GaInTe3(001) surface in #14, 11.0 Å thick film | DFT (r2SCAN) | γ_surf 0.29 J m-2
Cu5Pd4(010) surface in #71, 8.0 Å thick film | PET-MAD-S 1.6 (machine-learned potential) | γ_surf 1.90 J m-2
Y6SbTe3S2(010) surface in #12, 18.5 Å thick film | vdW-DF3-opt2 (remark: doubtful: it includes the strain energy of another functional's geometry) | γ_surf 1.11 J m-2
Fe2LaC2(010) surface in #70, 4.3 Å thick film | DFT (r2SCAN) | γ_surf 1.27 J m-2
NbTa2TiC4(100) surface in #119, 6.6 Å thick film | rev-vdW-DF2 (remark: doubtful: it includes the strain energy of another functional's geometry) | γ_surf 1.97 J m-2
Y2SiSe(11-20) surface in #166, 10.1 Å thick film | DFT (r2SCAN) | γ_surf 1.38 J m-2
Sn5PbSe6(010) surface in #12, 6.3 Å thick film | DFT (r2SCAN) | γ_surf 0.53 J m-2
Sn2Zn2CaSr(11-20) surface in #156, 9.3 Å thick film | hybrid DFT (HSE06) (remark: doubtful: it includes the strain energy of another functional's geometry) | γ_surf 0.82 J m-2